Calculated properties

formula  space group  system  expt.  theory  remark  formation energy [eV per atom]
TaReS<sub>3</sub>Te  #156  -  -  vdW-DF2  doubtful: it includes the strain energy of another functional's geometry  -0.39
AuIn2  P-3m1  -  AuIn2 (Fm-3m): formation enthalpy -18 kcal/mol, or -0.26 eV/atom (298.15 K)  DFT-PBEsol  -  -0.12
MgFe<sub>3</sub>Se<sub>4</sub>  #115  magnetic ordering: ferromagnetic  -  PW91  doubtful: it includes the strain energy of another functional's geometry  -0.32
Pb<sub>2</sub>SSe  #129  initialized as orthorhombic Pmn2_1  -  rev-vdW-DF2  -  -0.61